DFT results

Formula; Symmetry; Case; Functional; Result
LaCoSeO6; P312; at 300 kelvin; r2SCAN+U; "lattice thermal conductivity 10 W/mK; kL (no isotope scattering) 10 W/mK; κL at 100 nm grain size 7.1 W/mK; lattice thermal diffusivity (D_lat) 4.1 mm²/s; isochoric heat capacity per unit volume 2.45 MJ/(m³ K); heat-capacity-weighted relative anharmonic linewidth (% of phonon frequency) 0.87"
Sr3Si2As4; C2/c; at 300 kelvin; r2SCAN+rVV10; "lattice thermal conductivity along the a axis 3.7 W/mK; κL along b 3.1 W/mK; κ_lat (c axis) 3.6 W/mK"
Lu2GeO5; C2/c; at 300 kelvin; r²SCAN; "lattice thermal conductivity along the a axis 2.7 W/mK; κL along b 2.6 W/mK; κ_lat (c axis) 2.3 W/mK"
AgPtTeO6; C2/c; at 300 K; r²SCAN; "lattice thermal conductivity 9.4 W/mK; kL (no isotope scattering) 9.5 W/mK; κL at 100 nm grain size 6.1 W/mK; lattice thermal diffusivity (D_lat) 3.8 mm²/s; isochoric heat capacity per unit volume 2.47 MJ/(m³ K); heat-capacity-weighted relative anharmonic linewidth (% of phonon frequency) 0.94"
BaSiO3 (barium metasilicate); C2/c; at 300 kelvin; r²SCAN; "lattice thermal conductivity 2.5 W/mK; kL (no isotope scattering) 2.5 W/mK; κL at 100 nm grain size 1.7 W/mK; lattice thermal diffusivity (D_lat) 1.5 mm²/s; isochoric heat capacity per unit volume 1.72 MJ/(m³ K); heat-capacity-weighted relative anharmonic linewidth (% of phonon frequency) 2.1"
InAlO3; Pnma; at 300 kelvin; r²SCAN; "lattice thermal conductivity 6.9 W/mK; kL (no isotope scattering) 7.0 W/mK; κL at 100 nm grain size 4.5 W/mK; lattice thermal diffusivity (D_lat) 2.3 mm²/s; isochoric heat capacity per unit volume 3.07 MJ/(m³ K); heat-capacity-weighted relative anharmonic linewidth (% of phonon frequency) 2.0"
raspite (lead tungstate); P21/c; at 300 kelvin; r²SCAN; "lattice thermal conductivity along the a axis 1.2 W/mK; κL along b 1.7 W/mK; κ_lat (c axis) 0.96 W/mK"
Ca2HfS4; Cmmm; at 600 kelvin; r²SCAN; "lattice thermal conductivity 2.8 W/mK; kL (no isotope scattering) 2.8 W/mK; κL at 100 nm grain size 2.2 W/mK; lattice thermal diffusivity (D_lat) 1.7 mm²/s; isochoric heat capacity per unit volume 1.63 MJ/(m³ K); heat-capacity-weighted relative anharmonic linewidth (% of phonon frequency) 4.0"
GdTa3O9; C2/m; at 600 kelvin; r²SCAN; "lattice thermal conductivity along the a axis 2.6 W/mK; κL along b 3.3 W/mK; κ_lat (c axis) 2.6 W/mK"
Mg2Si5N8; Cc; at 300 kelvin; r²SCAN; "lattice thermal conductivity along the a axis 9.9 W/mK; κL along b 6.7 W/mK; κ_lat (c axis) 12 W/mK"
FeRh2Se4; C2/m; at 300 kelvin; r²SCAN; "lattice thermal conductivity along the a axis 1.7 W/mK; κL along b 4.0 W/mK; κ_lat (c axis) 3.4 W/mK"
FeGa2Se4; P-42m; at 300 kelvin; r²SCAN; "lattice thermal conductivity along the a axis 12 W/mK; κL along b 12 W/mK; κ_lat (c axis) 9.4 W/mK"
AgAl5Te8; P-42m; at 300 kelvin; r2SCAN+rVV10; "lattice thermal conductivity along the a axis 3.5 W/mK; κL along b 3.5 W/mK; κ_lat (c axis) 1.1 W/mK"
Sr3AsN; Pnma; at 300 K; r2SCAN+rVV10; "lattice thermal conductivity along the a axis 1.6 W/mK; κL along b 1.9 W/mK; κ_lat (c axis) 1.7 W/mK"
Zn4SeS3; P-43m; at 600 K; r²SCAN; "lattice thermal conductivity 9.0 W/mK; kL (no isotope scattering) 9.2 W/mK; κL at 100 nm grain size 4.4 W/mK; lattice thermal diffusivity (D_lat) 4.5 mm²/s; isochoric heat capacity per unit volume 1.99 MJ/(m³ K); heat-capacity-weighted relative anharmonic linewidth (% of phonon frequency) 3.7"
In2AlAsSe3; Cm; at 600 kelvin; r2SCAN+rVV10; "lattice thermal conductivity 2.1 W/mK; kL (no isotope scattering) 2.1 W/mK; κL at 100 nm grain size 1.6 W/mK; lattice thermal diffusivity (D_lat) 1.4 mm²/s; isochoric heat capacity per unit volume 1.50 MJ/(m³ K); heat-capacity-weighted relative anharmonic linewidth (% of phonon frequency) 2.7"